fcc Co(111) by RPBE -> d-band centre of top-layer Co relative to the Fermi level -1.34 eV